Zr_Ru at an edge ⟨a⟩ dislocation with a prismatic glide plane in ruthenium (Ru) [P6<sub>3</sub>/mmc] (b = 1/3⟨11-20⟩, line direction [0001], slip plane (1-100), one defect per 8.5 Å of dislocation line) was studied in PBEsol, where its d<sub>NN</sub>(Zr) in the bulk equals 2.69 Å and its Löwdin partial charge of Zr in bulk material equals 0.03 e.